Simulation summary

Formula & Symmetry & lab value & Theory & Bulk elastic modulus [GPa] \\
\hline
Mo2RuH2 & No. 156 & - & r2SCAN & 282 \\
MoCoP & No. 189 & - & r2SCAN & 268 \\
W3MoSi8 & No. 123 & - & r2SCAN & 231 \\
ScNiIr2B & No. 127 & - & r2SCAN & 237 \\
W2O5F & No. 123 & - & PBE & 201 \\
VReB2 & No. 14 & - & PBE & 320 \\
γ-titanium monoaluminide & - & TiAl (γ, P4/mmm): bulk modulus = 110 GPa (298 K) & r2SCAN & 122 \\
Pr2AlCrO6 & No. 148 & - & r2SCAN & 201 \\